According to r²SCAN, an O atom (bonded to 2 In and 1 Ga; 2.87 Å from the defect) at an O vacancy (charge +2; the missing O was bonded to 2 Ga and 2 Zn; nearest metals Ga at 2.1 Å, Zn at 2.2 Å, Zn at 2.3 Å, Ga at 2.4 Å and In at 3.4 Å) in InGaZnO4 (amorphous, quench rate = 3 K/ps) (remark: such values missed their lab check; a learned potential made the glass) has a quadrupole coupling C_Q of ¹⁷O of 4.38 MHz and a field-gradient asymmetry η of 0.12.

At the rev-vdW-DF2 level, an ordered monolayer of the thiol C10H5F17S (R-SH → RS* + H*, R = 1H,1H,2H,2H-perfluorodecyl, H* on a surface anion) on pristine (10-10) face of GaN (3.04 molecules per nm², 1 per cell) (remark: this kind of calculation missed its lab check) shows a monolayer thickness (from the uncoated surface's top atom to the molecules', not counting H) of 12.6 Å.